DFT results

r2SCAN run on amorphous Zr75Al13Ti12 oxide (remark: a learned potential made the glass) finished: static dielectric constant = 20.647
r2SCAN run on amorphous Hf0.69Ta0.31O2.155 (remark: a learned potential made the glass) finished: static dielectric constant = 19.534
r2SCAN run on amorphous Si0.4Al0.33B0.27O1.7 (remark: a learned potential made the glass) finished: static dielectric constant = 4.870
r2SCAN run on amorphous Zn0.52Sn0.37W0.11O1.59 (remark: a learned potential made the glass) finished: static dielectric constant = 16.049
r2SCAN run on amorphous Si55Mg35Zr10 oxide (remark: a learned potential made the glass) finished: static dielectric constant = 7.479
r2SCAN run on amorphous Hf57Al31Zr12 oxide (remark: a learned potential made the glass) finished: static dielectric constant = 17.634
r2SCAN run on amorphous Al2SiO5 (remark: a learned potential made the glass) finished: static dielectric constant = 6.50, electronic dielectric constant = 2.54
r2SCAN run on amorphous Ta0.84Hf0.16O2.42 (remark: a learned potential made the glass) finished: static dielectric constant = 19.549
r2SCAN run on amorphous Ta56Nb44 oxide (remark: a learned potential made the glass) finished: static dielectric constant = 20.129
r2SCAN run on amorphous Sb0.5P0.11Se0.39 (remark: a learned potential made the glass) finished: static dielectric constant = 31.360
r2SCAN run on amorphous Zn0.76Mg0.24O (remark: a learned potential made the glass) finished: static dielectric constant = 11.465
r2SCAN run on amorphous Si0.64Al0.31Ca0.05O1.795 (remark: a learned potential made the glass) finished: static dielectric constant = 4.789
r2SCAN run on amorphous As0.43S0.57 (remark: a learned potential made the glass) finished: static dielectric constant = 8.449
r2SCAN run on amorphous Sn0.76In0.24O1.88 (remark: a learned potential made the glass) finished: static dielectric constant = 16.262
r2SCAN run on amorphous Si0.59B0.41O1.795 (remark: a learned potential made the glass) finished: static dielectric constant = 3.671
r2SCAN+rVV10 run on amorphous As0.2Te0.53S0.27 (remark: a learned potential made the glass) finished: static dielectric constant = 31.6
r2SCAN run on amorphous ZrAlOxNy (Zr:Al = 54:46, O:N = 55:45) (remark: a learned potential made the glass) finished: static dielectric constant = 20.694
r2SCAN run on amorphous Zr76Sc24 oxide (remark: a learned potential made the glass) finished: static dielectric constant = 23.794
r2SCAN run on amorphous In0.56Al0.39Si0.05O1.525 (remark: a learned potential made the glass) finished: static dielectric constant = 12.326
r2SCAN run on amorphous Ta86Ti8Ga6 oxide (remark: a learned potential made the glass) finished: static dielectric constant = 17.663
r2SCAN run on amorphous La0.73Sr0.27O1.365 (remark: a learned potential made the glass) finished: static dielectric constant = 22.451
r2SCAN run on amorphous Ge0.13Si0.14Te0.61Se0.12 (remark: a learned potential made the glass) finished: static dielectric constant = 17.090
r2SCAN run on amorphous Hf66Si21Al13 oxide (remark: a learned potential made the glass) finished: static dielectric constant = 13.097
r2SCAN run on amorphous Ge0.29Si0.32Se0.39 (remark: a learned potential made the glass) finished: static dielectric constant = 12.810